* Co in P63/mmc, H migration by the interstitial mechanism, ferromagnetic: PBEsol on rescaled RPBE geometries (remark: the same calculation in RPBE missed its lab check on activation energies) migration barrier for 3D diffusion without ZPE correction 0.62 eV, energy barrier to diffusion in 3D with zero-point vibrational energy from RPBE 0.65 eV
* Mo in Im-3m, Cl interstitial migration: PBEsol on rescaled r2SCAN geometries (remark: not checked against measurements) migration barrier for 3D diffusion without ZPE correction 0.12 eV, 3D diffusion barrier with r2SCAN zero-point correction 0.10 eV
* ZrN in Fm-3m, H migration by the interstitial mechanism: r2SCAN+rVV10 on rescaled r2SCAN geometries (remark: not checked against measurements) migration barrier for 3D diffusion without ZPE correction 1.36 eV, 3D diffusion barrier with r2SCAN zero-point correction 1.34 eV
* RuAl in Pm-3m, S migration by the interstitial mechanism: r2SCAN+rVV10 on rescaled r2SCAN geometries (remark: not checked against measurements) migration barrier for 3D diffusion without ZPE correction 1.14 eV, 3D diffusion barrier with r2SCAN zero-point correction 1.12 eV
* Nb in Im-3m, C interstitial migration: RPBE on rescaled r2SCAN geometries (remark: the same calculation in r2SCAN missed its lab check on diffusivities) migration barrier for 3D diffusion without ZPE correction 1.34 eV, 3D diffusion barrier with r2SCAN zero-point correction 1.31 eV
* AuAl₂ in Fm-3m, C interstitial migration: r2SCAN (remark: not checked against measurements) migration barrier for 3D diffusion without ZPE correction 0.96 eV, ZPE-corrected migration barrier for 3D diffusion 0.93 eV
* CuAl₂ in I4/mcm, O interstitial migration: r2SCAN+rVV10 on rescaled r2SCAN geometries (remark: not checked against measurements) migration barrier for 3D diffusion without ZPE correction 2.09 eV, 3D diffusion barrier with r2SCAN zero-point correction 2.07 eV
* Ir in Fm-3m, N interstitial migration: PBEsol on rescaled r2SCAN geometries (remark: the same calculation in r2SCAN missed its lab check on diffusivities) migration barrier for 3D diffusion without ZPE correction 2.17 eV, 3D diffusion barrier with r2SCAN zero-point correction 2.13 eV
* TiB₂ in P6/mmm, H interstitial migration: r2SCAN+rVV10 on rescaled r2SCAN geometries (remark: not checked against measurements) migration barrier for 3D diffusion without ZPE correction 1.56 eV, 3D diffusion barrier with r2SCAN zero-point correction 1.58 eV
* Fe in Im-3m, H interstitial migration, ferromagnetic: r2SCAN on rescaled RPBE geometries (remark: the same calculation in RPBE missed its lab check on activation energies; this functional tends to overestimate metals' moments) migration barrier for 3D diffusion without ZPE correction 0.09 eV, energy barrier to diffusion in 3D with zero-point vibrational energy from RPBE 0.05 eV